Q: What does TPSS give for CoPdPt2Ni4 in Pmmm?
A: The density of states within about 0.2 eV of the Fermi level is 1.281 states/eV per atom, the spin polarisation near the Fermi level is -64.93 % and the largest spin moment on one atom is 1.904 μB.

Q: What does LDA give for Sn2Si2CGe3 in Amm2?
A: The density of states within about 0.2 eV of the Fermi level is 0.123 states/eV per atom.

Q: What does r2SCAN give for LiOs2CuO6 in R32?
A: The density of states within about 0.2 eV of the Fermi level is 0.669 states/eV per atom.

Task: estimate the PBE result for Ti2CSi in R-3m.
Answer: density of states within about 0.2 eV of the Fermi level 0.464 states/eV per atom and mean Fermi velocity 4.081 10⁵ m/s

Task: estimate the WC result for RuNbCN in P-6m2.
Answer: density of states within about 0.2 eV of the Fermi level 0.757 states/eV per atom and mean Fermi velocity 3.796 10⁵ m/s

Q: What does PBEsol give for ordered Sn0.375Si0.125Ge0.5 in P-43m (ε_biax = +1.2% in the (001) plane)?
A: The density of states within about 0.2 eV of the Fermi level is 0.034 states/eV per atom, the energy relative to the unstrained cell is 2.110 meV/atom and the mean in-plane stress, positive in tension is 1.102 GPa.

Task: estimate the PBEsol result for W2MoN3 in P-6m2 (+2% biaxial strain in the (0001) plane).
Answer: density of states within about 0.2 eV of the Fermi level 0.545 states/eV per atom, energy relative to the unstrained cell 16.59 meV/atom and mean in-plane stress, positive in tension 12.87 GPa

Q: What does vdW-DF give for Pt3CoGeSi3 in Pm (at 5 gigapascals)?
A: The density of states within about 0.2 eV of the Fermi level is 0.267 states/eV per atom.

Task: estimate the r²SCAN+D3(BJ) result for NbPtS4 in P2/m (on the lattice of NbPtSe4).
Answer: density of states within about 0.2 eV of the Fermi level 0.552 states/eV per atom

Task: estimate the PBEsol result for AgInSn2 in P-6m2 (-3% [11-20] uniaxial strain) (remark: doubtful).
Answer: density of states within about 0.2 eV of the Fermi level 0.444 states/eV per atom and energy relative to the unstrained cell 1.111 meV/atom

Task: estimate the LDA result for ordered ReS0.5Se1.5 in P3m1.
Answer: density of states within about 0.2 eV of the Fermi level 0.714 states/eV per atom

Task: estimate the PBEsol result for CoNiSi4 in P4/mmm (-4.5% biaxial strain in (001), no Poisson relaxation).
Answer: density of states within about 0.2 eV of the Fermi level 0.169 states/eV per atom, energy relative to the unstrained cell 73.23 meV/atom and mean in-plane stress, positive in tension -23.10 GPa

Task: estimate the PBE result for LuS in F-43m.
Answer: density of states within about 0.2 eV of the Fermi level 0.467 states/eV per atom and mean Fermi velocity 6.166 10⁵ m/s

Q: What does optB88-vdW give for CsCl-type AlCo (remark: doubtful: the average over energy may be far from the value at the Fermi level itself, and can even change the other way)?
A: The density of states within about 0.2 eV of the Fermi level is 0.533 states/eV per atom.

Task: estimate the PBE result for hexagonal FeNiGe (+2.4% biaxial strain in (11-20), no Poisson relaxation).
Answer: density of states within about 0.2 eV of the Fermi level 0.849 states/eV per atom, spin polarisation near the Fermi level -52.24 %, largest spin moment on one atom 2.459 μB, energy relative to the unstrained cell 9.228 meV/atom and mean in-plane stress, positive in tension 6.008 GPa

Q: What does PBEsol+SOC give for Te (tellurium) in Pm-3m?
A: The density of states within about 0.2 eV of the Fermi level is 0.544 states/eV per atom and the mean Fermi velocity is 15.07 10⁵ m/s.

Q: What does AM05 give for Nb2Ge3C5 in R3m?
A: The density of states within about 0.2 eV of the Fermi level is 0.358 states/eV per atom.

Task: estimate the LDA (VWN) result for AgZn3 in P-6m2 (ε_biax = +3.6% in the (0001) plane) (remark: doubtful).
Answer: density of states within about 0.2 eV of the Fermi level 0.257 states/eV per atom and mean Fermi velocity 10.59 10⁵ m/s

Q: What does PBE give for ordered Hf0.5Zr0.5N in P4/mmm (ε_biax = +0.8% in the (001) plane)?
A: The density of states within about 0.2 eV of the Fermi level is 0.322 states/eV per atom, the mean Fermi velocity is 9.837 10⁵ m/s, the energy relative to the unstrained cell is 2.658 meV/atom and the mean in-plane stress, positive in tension is 4.296 GPa.

Q: What does AM05 give for Mn6InGaC2 in P4/mmm (+3% biaxial strain in the (001) plane)?
A: The density of states within about 0.2 eV of the Fermi level is 0.958 states/eV per atom, the spin polarisation near the Fermi level is -41.86 % and the largest spin moment on one atom is 2.209 μB.

Q: What does PBEsol give for AgNiSn2 in P-3m1?
A: The density of states within about 0.2 eV of the Fermi level is 0.422 states/eV per atom and the mean Fermi velocity is 7.789 10⁵ m/s.

Task: estimate the WC result for TiRuNiAl in P4mm.
Answer: density of states within about 0.2 eV of the Fermi level 0.377 states/eV per atom

Q: What does r2SCAN give for AlCu in Pmmn (ε_biax = +3.6% in the (010) plane)?
A: The density of states within about 0.2 eV of the Fermi level is 0.258 states/eV per atom, the mean Fermi velocity is 8.632 10⁵ m/s and the mean in-plane stress, positive in tension is 3.317 GPa.

Q: What does PBEsol give for RuIr3Ni2Si3 in P3m1 (-3% [0001] uniaxial strain)?
A: The density of states within about 0.2 eV of the Fermi level is 0.694 states/eV per atom, the energy relative to the unstrained cell is 6.251 meV/atom and the uniaxial stress, positive in tension is -4.283 GPa.

Q: What does r2SCAN give for TiCoNiSi6 in P3m1 (-1% [1-100] uniaxial strain) (remark: doubtful: the average over energy may be far from the value at the Fermi level itself, and can even change the other way)?
A: The density of states within about 0.2 eV of the Fermi level is 0.222 states/eV per atom.

Task: estimate the LAK result for Au3CuSn4 in P2/m (-2.4% biaxial strain in the (010) plane).
Answer: density of states within about 0.2 eV of the Fermi level 0.305 states/eV per atom

Q: What does PBEsol give for Nb3Mn3Al2 in R3m?
A: The density of states within about 0.2 eV of the Fermi level is 1.066 states/eV per atom, the spin polarisation near the Fermi level is -14.40 % and the largest spin moment on one atom is 1.759 μB.

Task: estimate the PBE result for LiFeS2 in P-3m1 (+3.6% shear, axes [0001] and [1-100]).
Answer: density of states within about 0.2 eV of the Fermi level 0.828 states/eV per atom, mean Fermi velocity 1.274 10⁵ m/s, spin polarisation near the Fermi level -97.19 % and largest spin moment on one atom 0.946 μB

Q: What does GFN1-xTB (tight binding) give for GeSi2C2 in R3m (ε_biax = +1.6% in the (0001) plane)?
A: The density of states within about 0.2 eV of the Fermi level is 0.119 states/eV per atom.

Task: estimate the PBE result for ordered Hf0.5Ti0.5Ga2 in Pmmm.
Answer: density of states within about 0.2 eV of the Fermi level 0.476 states/eV per atom

Measurements on unstrained MnS (α, Fm-3m) find an ordered moment of 5 μB (for Mn, 4.2 K).
Task: estimate the PW91 result for MnS in P63/mmc (on the lattice of MnSe).
Answer: density of states within about 0.2 eV of the Fermi level 0.577 states/eV per atom, mean Fermi velocity 3.823 10⁵ m/s, spin polarisation near the Fermi level 37.47 % and largest spin moment on one atom 4.437 μB

Q: What does PBEsol give for Sr2RuSnO6 in I4/m (-0.5% [001] uniaxial strain)?
A: The density of states within about 0.2 eV of the Fermi level is 0.483 states/eV per atom, the spin polarisation near the Fermi level is -99.62 %, the largest spin moment on one atom is 1.044 μB, the energy relative to the unstrained cell is 0.195 meV/atom and the uniaxial stress, positive in tension is -1.230 GPa.